RPBE//rev-vdW-DF2 run on O3 adsorbed on Ru(0001) precovered with 4.9 C2H5 per nm², 1.02 nm² cell (remark: the same calculation in rev-vdW-DF2 missed its lab check on clean surfaces; includes a transfer of charge that depends on the cell, and is probably overstated; an adsorbed state may be short-lived; only a state on top of the layer, and a chemisorbed one may have been missed; it may split as it lands; the layer has a lower arrangement that the search missed; the search may have missed a lower arrangement of the layer) finished: adsorption energy (negative values indicate binding) = -0.41 eV
HSE06 hybrid DFT run on V_O defect in the interface region of a-HfO2 on a-SiO2, in the amorphous SiO2, 5.5 Å away from interface 1 (remark: one site in one model; this method missed its lab check) finished: ε(+2/0) − E_VBM, a-HfO2 = 1.39 eV